| crystal | space group | case | method | remark | result |
|---|---|---|---|---|---|
| Sc<sub>4</sub>YN<sub>5</sub> | I4/mmm, tetragonal | neutral Va<sub>Y</sub>, 50 atoms per supercell | DFT-PBEsol | - | density of states within about 0.4 eV of the Fermi energy 0.215 states/eV per atom |
| TiHfC<sub>2</sub> | Pmmn, orthorhombic | Mn<sub>Ti</sub>, 1 out of 8 | DFT-PBE | doubtful: a missing or small moment may come from starting with too little spin, or none | density of states within about 0.4 eV of the Fermi energy 0.324 states/eV per atom |
| Mo<sub>3</sub>NbS<sub>7</sub>Se | P3m1, trigonal | neutral Va<sub>S</sub> (site 3 of 7), 36 atoms per supercell | GFN1-xTB (tight binding) | doubtful: it relaxed to a cell whose proportions differ from the given one's by over 8% | density of states within about 0.4 eV of the Fermi energy 0.318 states/eV per atom |
| Sn<sub>3</sub>Al<sub>3</sub>In<sub>2</sub>Mg<sub>16</sub> | C2, monoclinic | small pair separation | DFT-PBE | - | density of states within about 0.4 eV of the Fermi energy 0.420 states/eV per atom; pair interaction energy (negative = attractive) 0.043 eV |